Formula; Case; Method; Remark; E_ads of the reactant (negative if bound) [eV]; ΔE_rxn with reactants and products at infinite separation [eV]; ΔE_rxn (separated reactants → separated products, best site found) [eV]; Energy of the adsorbed products relative to the separated reactants [eV]; E_des of the gaseous product [eV]
α-cristobalite SiO2 cut along the (101) plane and hydroxylated to 4.9 Q³ Si–OH groups per nm²; etch step (*O)3Si(CH3) + HCl(g) → (*O)3SiCl + CH4(g) (HCl replacing CH3), 1.63 nm² surface cell; HSE06-D3(BJ)//r2SCAN+rVV10; not checked against measurements; -0.40; -0.85; -0.94; -1.00; 0.15